First-principles data

- ZnInGaO4 [R3m], P on Ga's site, ordered model, charge +2, no free-carrier scattering, 1e20 defects/cm³: r2SCAN + T-matrix and Boltzmann transport (remark: this method missed its lab check on dopants that give free carriers; the defect's scattering is probably a little low; the real, disordered material conducts heat much less well) κL ∥ c at 300 K 15.8 W m⁻¹ K⁻¹
- 3C-SiC [F-43m], S on C's site, charge +1, 1 unpaired electron, no free-carrier scattering, 1e20 defects/cm³: r2SCAN + T-matrix and Boltzmann transport (remark: this method missed its lab check on dopants that give free carriers; leaves out scattering by the defect's spin or reorientation; may not be converged in the phonon mesh; sensitive to a small gap between the defect's levels) phonon thermal conductivity at 300 K with the defect's mass mismatch but unchanged force constants 392 W m⁻¹ K⁻¹